In6AlSb7 (#160) (uniaxial strain ε = -0.75% along [1-100]) was studied in HSE, where its computed direct band gap equals 0.484 eV.